Task: estimate the RPBE on rescaled PBEsol geometries result for the solute W on the (100) surface of Cu [Fm-3m, #225] (unreconstructed vicinal (9 -1 1) surface, steps along [011], terrace width 11.4 Å, one W per 7.6 Å of step length, W substituting for a surface-layer Cu atom in the middle of the terrace) (remark: relaxed with another moment than this method's).
Answer: W site moment, m(W) 1.5 μB

Task: estimate the RPBE on rev-vdW-DF2 geometries result for single Sb atom on freestanding monolayer 1H-TaS2 with a V_Ta defect (remark: not checked against measurements; leaving the opening costs more).
Answer: ΔE‡ for passage through the sheet from the most stable site 1.20 eV

Q: What does PBE0-D3(BJ)/SMD//B3LYP-D4 give for the aqueous cleavage of the Si-N bond of SiF3-NH2 (a cluster model of silicon nitride) by acid hydrolysis with H3O⁺ (3 further explicit waters, etchant at 1 mol/L, associative path) (remark: this method missed its lab check; probably too high, as the hydronium must stay beside the bond; ωB97M-V's Si-N barriers are far below those from measured etch rates)?
A: The Gibbs free energy of activation ΔG‡ at 25 °C for the greatest climb from the reactants or any previously reached minimum (whether or not on the path) is 55.8 kJ mol⁻¹ and the log10 of the Eyring rate constant per bond (s⁻¹) at 25 °C and 1 M etchant is 3.0.

Task: estimate the r2SCAN ΔSCF on r2SCAN+rVV10 geometries result for a surface Ga atom (bonded to 3 O, and to O of the adsorbate; 1.2 Å below the adsorbate-free surface's top heavy atom) beside reacted MeOH (split into CH3O (on Ga) and H (on O)) on amorphous InGaZnO4 with 6.9 OH groups/nm² (surface concentration Γ = 0.86 nm⁻²) (remark: its lab check passed, but had no case like this; one small patch, and a learned potential made the glass; the surface is metastable, as it has a lower form; its calibration, in a metal, may not carry over; other products may be lower).
Answer: Ga 2p3/2 core ionization energy (relative to the vacuum level of the surface with no adsorbate, calibrated using one experimental peak) 1122.08 eV

Q: What does HSE06 on r2SCAN+rVV10 geometries give for wurtzite-structure Al0.83Sc0.17N with 8.33% of its cation sites occupied by Ga (cell relaxed to zero stress, single Al36Sc8Ga4N48 SQS, all units switched together via the layered hexagonal phase)?
A: The calculated band gap Eg (at the transition state) is 3.55 eV.

Task: estimate the transition-state theory on HSE06-D3(BJ)//r2SCAN+rVV10 result for the reaction OH* + aniline → NHPh* + H2O on amorphous Al2O3 with 7.2 OH/nm² (in-plane cell area 1.11 nm², pressure of the gas 10 Pa) (remark: r2SCAN+rVV10 missed its lab check on sticking probabilities; one patch of a glass that a learned potential made; the slab has a lower form).
Answer: lg(r_net / s⁻¹) per site, competing pathways excluded, T = 150 °C -4.9, lg(r_net / s⁻¹) per site, competing pathways excluded, T = 250 °C -2.2, lg(r_net / s⁻¹) per site, competing pathways excluded, T = 350 °C -1.9 and lg(r_net / s⁻¹) per site, competing pathways excluded, T = 450 °C -1.8

Q: What does DFT-HSE06 give for the vanadium interstitial in Si (remark: a lower state may be missing; this method missed its lab check)?
A: The highest thermodynamically stable charge state is 2 e and the lowest stable defect charge state is 0.00 e.

Q: What does r2SCAN+rVV10 on rescaled r2SCAN geometries give for B trapped at a vacancy of Ti in TiN [Fm-3m, #225] (remark: not checked against measurements)?
A: The log₁₀(N_vac/N_host) for a trapped B fraction of 0.5 at T = 100 °C is -55.1, the log₁₀(N_vac/N_host) for a trapped B fraction of 0.5 at T = 400 °C is -30.6 and the log₁₀(N_vac/N_host) for a trapped B fraction of 0.5 at T = 800 °C is -19.3.

Q: What does DD-PBE0 give for chlorine substituting for oxygen in amorphous indium gallium zinc oxide (In:Ga:Zn = 1:4:1) (O site originally coordinated by two Zn (1.96, 1.98 Å), one Ga (2.02 Å) and one In (2.17 Å)) (remark: a learned potential made the glass; not checked against measurements; one site in one model)?
A: The trap depth Ec − Et (+/-) is -0.10 eV.

Q: What does ωB97M-V//ωB97X-D3(BJ) give for the gas-phase dissociative ionization e⁻ + AlCl2(OPh) → AlCl2⁺ + OPh + 2 e⁻ (remark: not checked against measurements)?
A: The thermodynamic threshold (T = 0 K) is 11.87 eV.

Task: estimate the DFT-r2SCAN result for Rh_Ti in C54 TiSi2 (remark: not checked against measurements).
Answer: minimum principal component of the elastic dipole tensor (positive = expansive) -6.0 eV, P2, elastic dipole tensor eigenvalue with P1 ≤ P2 ≤ P3 (positive for expansion) -4.1 eV and largest eigenvalue of the defect force-dipole tensor (positive when the defect expands the lattice) -1.9 eV

Task: estimate the HSE06 on r2SCAN geometries result for a Zn atom (bonded to 4 O; 2.60 Å from the defect) at interstitial H (charge +1; as a hydroxyl; nearest metals Ga at 2.3 Å, Zn at 2.4 Å, Zn at 2.5 Å, Zn at 2.6 Å and In at 3.1 Å) in In-Ga-Zn oxide (amorphous, 1:1:2 metal atomic ratio) (remark: such values missed their lab check; a learned potential made the glass).
Answer: C_Q(⁶⁷Zn) 31.1 MHz

Task: estimate the rev-vdW-DF2 result for Sc(MeCp)2 adsorbed on Sc/Si-terminated ScSi(010) (axes c < a < b).
Answer: d_min(Sc–Si), adsorbate Sc to surface Si 2.79 Å, shortest bond from adsorbate Sc to surface Sc 3.51 Å, d_min(C–Sc), adsorbate C to surface Sc 2.56 Å, d_min(H–Sc), adsorbate H to surface Sc 2.17 Å, longest intra-adsorbate Sc-C bond length 2.54 Å and longest carbon-carbon bond length in the adsorbate 1.50 Å

Task: estimate the ωB97M-V//ωB97X-D3(BJ) result for gaseous PCl2(NEtMe) (name: dichloro(ethylmethylamino)phosphine).
Answer: P 3p weight in the excess-electron MO of the relaxed anion 68 %, Cl 3p weight in the excess-electron MO of the relaxed anion 17 %, N 2p weight in the excess-electron MO of the relaxed anion 9 % and √⟨r²⟩ of the excess-electron orbital at the anion's equilibrium structure 1.9 Å

Task: estimate the r2SCAN + Boltzmann transport with a constant mean free path result for BaAlGe [P-6m2, #187] (DFT-r2SCAN optimised crystal structure) (remark: this method missed its lab check; the lattice has imaginary phonons at 295 K in one or more functionals; so anisotropic that a polycrystal's value can lie far from the mean).
Answer: apparent Hall density at T = 295 K based on the magnitude of the average RH 5.80 ×10²² cm⁻³ and Hall mobility per nm of mean free path at 295 K 0.479 cm²/Vs

Task: estimate the ωB97M-V//ωB97X-D3(BJ) result for the gas-phase dissociation CHClBr → CHBr + Cl (remark: not checked against measurements; a ground state's spin is unsure).
Answer: bond dissociation energy D_0 3.65 eV

Task: estimate the DLPNO-CCSD(T)/CBS//B3LYP-D4 plus ωB97M-V/SMD solvation result for the aqueous cleavage of the Si-Si bond of SiH2(OH)-SiH2BH3⁻ (a cluster model of boron-doped silicon) by water (+3 explicit H2O, pure H2O, direct, no adduct) (remark: this method missed its lab check).
Answer: Gibbs energy of activation at 25 °C taken as the largest increase from the reactants or any preceding minimum 185.0 kJ mol⁻¹ and log10 of the reaction rate per bond in 1/s from the Eyring equation for pure water at 25 °C -19.6

Q: What does DFT-r2SCAN give for Si at the Ru(0001)/TiN(111) coincidence interface with Ti-terminated TiN (one impurity atom per 1.01 nm², near-coincidence match of 16:13 surface cells, in-plane rotation 13.9°, misfit accommodated by straining TiN 0.3% and 0.3%) (remark: not checked against measurements; an idealized interface, with no sites tried inside the TiN; the conductor would break within itself first)?
A: The free-surface segregation energy of a solute from a substitutional site in bulk Ru to the Ru fracture surface (negative if bound) is -1.16 eV.

Task: estimate the DFT-r2SCAN result for B trapped at a vacancy of Si in RhSi [Pnma, #62] (B with 6 Rh and 2 Si neighbors, incl. vacancy formation, μ_B from B2H6 with H2 released, μ_Si from pure Si) (remark: not checked against measurements).
Answer: solution energy without ZPE correction 2.16 eV and E_sol (with ZPE) 1.77 eV

Task: estimate the ωB97M-V//ωB97X-D3(BJ) result for dissociative ionization of gaseous Ga(GeH3)Cl2 to GaCl2⁺ + GeH3 + 2e⁻ by electron impact (remark: not checked against measurements).
Answer: thermodynamic threshold (T = 0 K) 10.91 eV

Task: estimate the B2GP-PLYP-D3(BJ)//ωB97X-D3(BJ) result for the gas-phase ion-pair process e⁻ + Se(NH2)2 → Se(NH2)⁺ + NH2⁻ + e⁻ (remark: not checked against measurements).
Answer: thermodynamic threshold (T = 0 K) 10.15 eV

Q: What does DFT-r2SCAN give for diffusion of the Ti vacancy along the coincidence interface of C54 TiSi2(001) with Si-terminated 3C-SiC(111) (matched at 3:7 surface cells, rotated by 10.7°, SiC strained by 1.6% and 1%, with a the shortest axis and c the longest) (remark: this method missed its lab check; an idealized interface; may depend on the cell's width)?
A: The segregation energy referenced to the identical defect in bulk TiSi2 (negative values favor segregation) is -2.24 eV.

Task: estimate the ωB97X-D3(BJ) result for gaseous Nb(NtBu)(OH) (name: (tert-butylimido)(hydroxo)niobium) (remark: a ground state's spin is unsure).
Answer: Hirshfeld charge on Nb 0.54 e, Hirshfeld (stockholder) charge of the t-BuN moiety -0.30 e, Hirshfeld charge on the hydroxyl group -0.24 e, unpaired spin population on niobium from Hirshfeld analysis 1.96, Hirshfeld fragment spin of the tert-butylimide ligand 0.00 and spin population (Hirshfeld) of the hydroxido ligand 0.04

Task: estimate the DFT-r2SCAN result for a Ga atom (bonded to 4 O; 2.81 Å from the defect) at an O vacancy holding two H (charge 0; as two H on metals; the missing O was bonded to 3 Ga; nearest metals Ga at 1.6 Å, Ga at 2.0 Å, Ga at 2.1 Å, Ga at 3.5 Å and Ga at 3.5 Å) in amorphous Ga-Zn oxide (Ga:Zn = 5:1) (remark: such values missed their lab check; a learned potential made the glass).
Answer: ⁷¹Ga NMR quadrupolar coupling parameter C_Q 11.9 MHz and quadrupolar asymmetry 0.26